Calculated properties

## Mo(110) (clean) vs. a-SiO<sub>2</sub> (4.1 OH nm⁻²), initial uptake of Mo(CO)6 after the inhibitor butylphosphonic acid (100 Pa; a full layer wherever it stays), partial pressure of the precursor: 10 Pa
transition-state theory on optB88-vdW//r2SCAN+rVV10 (no better than guessing on published processes) results
remark: r2SCAN+rVV10 missed its lab check on sticking probabilities; first steps on ideal surfaces, not a film's selectivity; one patch of a glass that a learned potential made; the slab has a lower form; this approach missed its lab check on selectivity; uptake on Mo(110) may be too low; uptake on SiO2 may be too high
log10 of the uptake rate ratio of Mo(110) to SiO<sub>2</sub> at 150 °C: -64.6
log10 of the uptake rate ratio of Mo(110) to SiO<sub>2</sub> at 250 °C: -53.0